DFT results

When cubic Ra2LuNbO6 (Fm-3m, cubic) is calculated with PBE0, the net moment is 0.0 μB per atom.

When Cs3CuO3 (P-1) is calculated with r²SCAN+U, the net moment is 0.0 μB per atom.

When monoclinic RbNi2CoO6 (C2/m, monoclinic) is calculated with r²SCAN+U, the net moment is 0.0 μB per atom.

We ran r²SCAN on monoclinic ZnPt3O4 (P2/m, monoclinic) and found that its net moment is 0.0 μB per atom.

When rhombohedral YAg3S3 (R-3, rhombohedral) is calculated with r²SCAN, the net moment is 0.0 μB per atom.

We ran r²SCAN on tetragonal HfTiN2 (I41/amd, tetragonal) and found that its net moment is 0.0 μB per atom.

When rhombohedral CsSr2As (R-3m, rhombohedral) is calculated with r²SCAN+rVV10, the net moment is 0.3 μB per atom.

When orthorhombic (SF3)(BF4) (Cmc21, orthorhombic) is calculated with HSE06+D3, the net moment is 0.0 μB per atom.